Task: estimate the harmonic transition-state theory on RPBE//rev-vdW-DF2 result for the reaction AlH3(N(CH3)3)* → AlH2(N(CH3)3)* + H* on Ir(111) precovered with 1.9 hfac per nm² (1.61 nm² cell, hfac: hexafluoroacetylacetonate) (remark: may be too fast, as any rise to the separated fragments isn't counted).
Answer: log10(reaction probability per collision from the gas) at 300 °C, site blocking by the layer ignored 0.0

Q: What does harmonic transition-state theory on RPBE//rev-vdW-DF2 give for the reaction CH3OH* → CH2OH* + H* on Ru(10-15) precovered with 0.6 cymene per nm² (1.69 nm² cell, cymene: p-cymene) (remark: the search may have missed a lower arrangement of the layer; any barrier to entering the layer is left out)?
A: The log10(reaction probability per collision from the gas) at 300 °C, site blocking by the layer ignored is -6.8.

Task: estimate the harmonic transition-state theory on r2SCAN+rVV10//rev-vdW-DF2 result for the reaction MoO2Cl2* → MoOCl2* + O* on Mo(321) precovered with 5.4 Si per nm² (1.11 nm² cell) (remark: the same calculation in rev-vdW-DF2 missed its lab check on clean surfaces' barriers; may be too fast, as any rise to the separated fragments isn't counted).
Answer: log10 of the reactive sticking coefficient at 300 °C 0.0

Q: What does harmonic transition-state theory on rev-vdW-DF2 give for the reaction CH3CH2I* → C2H5* + I* on Rh(111) precovered with 3.0 CH2CHCH2 per nm² (1.01 nm² cell) (remark: this method missed its lab check on clean surfaces' barriers; any barrier to entering the layer is left out)?
A: The log10(reaction probability per collision from the gas) at 300 °C, site blocking by the layer ignored is -0.1.